An In atom (neighbours O at 2.01, 2.14, 2.19 and 2.25 Å; H at 1.83 Å; nearest metal In at 3.22 Å; 1.83 Å from the defect) at an O vacancy holding one H (charge +1; as H on metal; the missing O was bonded to 3 In and 1 Zn; nearest metals In at 2.0 Å, Zn at 2.5 Å, In at 2.6 Å, In at 2.8 Å and In at 3.0 Å) in amorphous indium zinc oxide with an atomic In:Zn ratio of 5:1 was studied in LAK ΔSCF on r2SCAN geometries (remark: not checked against measurements; a learned potential made the glass; without the cell's charged background, about 0.2 eV higher per unit of positive charge), where its In 3d XPS binding energy shift vs. the mean over In atoms in the defect-free film equals 0.41 eV.

Within r2SCAN+rVV10, a vacuum-separated Hf0.5Zr0.5O2 (011) slab containing 3 cation layers and constructed from the monoclinic structure (space group P21/c) (bare, with alternating planes of hafnium and zirconium) (remark: not checked against measurements) is found to have a magnitude of the in-plane cation–anion polar displacement at the film center of 0.075 Å and an out-of-plane polar displacement of cations relative to anions at the film centre (magnitude) of 0.001 Å.